Within r2SCAN+rVV10, a W(111) contact to 1L ZrSe₂ (remark: the sheet didn't stay whole) is found to have an unrelaxed work of separation W_sep of 2.20 J/m^2, an interfacial spacing of 1.86 Å, a work function Φ of the contact of 4.20 eV and a ΔE_vac on adding the sheet of 0.884 eV.

Within r2SCAN+rVV10, a Pt₃Sn(111) contact to 1L phosphorene (remark: the sheet didn't stay whole) is found to have an unrelaxed work of separation W_sep of 2.30 J/m^2, an interfacial spacing of 2.35 Å, a work function Φ of the contact of 5.22 eV and a ΔE_vac on adding the sheet of -0.603 eV.

Within r2SCAN+rVV10, a Cd(0001) contact to 1L PdS₂ is found to have an unrelaxed work of separation W_sep of 0.490 J/m^2, an interfacial spacing of 2.93 Å, a work function Φ of the contact of 3.87 eV and a ΔE_vac on adding the sheet of 0.520 eV.

a Nb(100) contact to 1L phosphorene was studied in r2SCAN+rVV10 (remark: the sheet didn't stay whole), where its unrelaxed work of separation W_sep equals 6.45 J/m^2, its interfacial spacing equals 1.60 Å, its work function Φ of the contact equals 3.65 eV and its ΔE_vac on adding the sheet equals 0.958 eV.